Computed values

Formula & Symmetry & Case & Method & Remark & ΔE_sub [eV] \\
\hline
Al2B4N5As & R3 & Zn substituting for Al (site 2 of 2), 1 in 8 & DFT (PBEsol) & - & 3.21 \\
WZnAl2 & I-4m2 & Mo substituting for W, 1 in 9 & vdW-DF3-opt1 & - & -0.66 \\
Sn₃AuSb₂ & I4/mmm, tetragonal & germanium at the tin position (Ge_{Sn}) (next to 4 Au and 2 Sb), 1 in 15 & r2SCAN+SOC & doubtful: it includes the strain energy of another functional's geometry & 0.80 \\
Zn2OSe & I-42d & As substituting for Se, 1 in 8 & DFT (PBEsol) & - & 2.07 \\
Bi₂Sr₄Sb & I-42d, tetragonal & gallium at the antimony position (Ga_{Sb}), 1 in 4 & DFT (r2SCAN) & - & 1.49 \\
La₅Si₃O & P6₃/mcm, hexagonal & nitrogen at the oxygen position (N_{O}), 1 in 4 & DFT (PBEsol) & - & 3.02 \\
tetragonal YC2 & I4/mmm & Ba substituting for Y, 1 in 8 & DFT (PBEsol) & - & 2.47 \\
Al₃InB₂As₆ & P1, triclinic & germanium at the boron position (Ge_{B}) (site 1 of 2), 1 in 4 & DFT-LDA & doubtful: it includes the strain energy of another functional's geometry & -1.21 \\
AuCaAs & P31m, trigonal & germanium at the arsenic position (Ge_{As}) (next to 3 Au and 6 Ca), 1 in 9 & PET-MAD-S 1.6 (machine-learned potential) & - & 0.86 \\
BaCa4Pd5 & P4/mmm & Pt substituting for Pd (13-fold site), 1 in 20 & DFT (PBEsol) & - & -0.41 \\
AsSBr & P2₁/m, monoclinic & silicon at the arsenic position (Si_{As}), 1 in 8 & r2SCAN+D3(BJ) & - & -0.11 \\
Mg₃Ba₂Si₄ & P-1, triclinic & zirconium at the barium position (Zr_{Ba}) (14-fold site), 1 in 8 & PET-MAD-S 1.6 (machine-learned potential) & - & 2.13 \\
AgAuSr & Pnma, orthorhombic & lanthanum at the strontium position (La_{Sr}), 1 in 8 & DFT (PBEsol) & - & -0.05 \\
Co₂Pt₂SiGe & P4mm, tetragonal & gallium at the silicon position (Ga_{Si}), 1 in 4 & r2SCAN+rVV10 & - & 0.57 \\
chalcopyrite CuBSe₂ & - & mercury at the boron position (Hg_{B}), 1 in 8 & hybrid DFT (HSE06) & doubtful: it includes the strain energy of another functional's geometry & 1.32 \\
Ni₅Pt₃Ge₃Si₅ & Cm, monoclinic & cobalt at the nickel position (Co_{Ni}) (next to 3 Ge, 3 Ni, 1 Pt and 3 Si), 1 in 10 & DFT (PBEsol) & - & -0.18 \\
Sr₂SbSnAs & P-1, triclinic & silicon at the arsenic position (Si_{As}), 1 in 6 & r2SCAN+D3(BJ)-ATM & doubtful: it includes the strain energy of another functional's geometry & 2.58 \\
FeCs₄O₃ & P-1, triclinic & aluminum at the iron position (Al_{Fe}), 1 in 4 & r2SCAN+rVV10 & doubtful: it includes the strain energy of another functional's geometry & -2.16 \\
Al₇NiRu₆ & R-3, rhombohedral & silicon at the aluminum position (Si_{Al}) (next to 1 Ni and 7 Ru), 1 in 14 & SOGGA & doubtful: it includes the strain energy of another functional's geometry & -0.79 \\
WC-type molybdenum mononitride & P-6m2, hexagonal & sodium at the molybdenum position (Na_{Mo}), 1 in 27 & r2SCAN+D3(BJ)-ATM & doubtful & -0.93 \\
W3P & C2 & As substituting for P, 1 in 8 & DFT (r2SCAN) & - & 1.62 \\
Mo₂NbSe₂Te₄ & P3m1, trigonal & antimony at the tellurium position (Sb_{Te}) (site 3 of 4), 1 in 16 & mBEEF & doubtful: it includes the strain energy of another functional's geometry & 1.18 \\
Y5Hf3As8 & R-3m & P substituting for As (next to 3 Hf and 3 Y), 1 in 16 & MACE-MPA-0 (machine-learned potential) & - & -0.31 \\
Bi2O2Te & I4/mmm & Pd substituting for Bi, 1 in 10 & SevenNet-0 (machine-learned potential) & - & 0.63 \\
W₇Ti & P-4m2, tetragonal & silver at the titanium position (Ag_{Ti}), 1 in 4 & PET-OMat-S (machine-learned potential) & - & 2.81 \\
GaRhV₆ & Pm-3, cubic & gold at the rhodium position (Au_{Rh}), 1 in 4 & optB88-vdW & doubtful: it includes the strain energy of another functional's geometry & 1.11 \\
LaYBi & I4/mmm & Sr substituting for La, 1 in 10 & hybrid DFT (HSE06) & - & 0.69 \\
MgBi2O6 & P42/mnm & Na substituting for Bi, 1 in 8 & vdW-DF2 & doubtful: it includes the strain energy of another functional's geometry & 4.18 \\
strontium copper oxychloride & I4/mmm, tetragonal & iodine at the chlorine position (I_{Cl}), 1 in 10 & r2SCAN+SOC & doubtful: it includes the strain energy of another functional's geometry & 1.66 \\
Gd2ZnO4 & C2/m & Li substituting for Zn, 1 in 4 & DFT (PBEsol) & - & 0.34 \\
Y2CuTe & P21/m & Cd substituting for Cu, 1 in 8 & TM & doubtful: it includes the strain energy of another functional's geometry & -0.09 \\
RuW₃ & Pm-3n, cubic & vanadium at the tungsten position, 1 in 24 & PET-OMAD-S (machine-learned potential) & - & -0.59 \\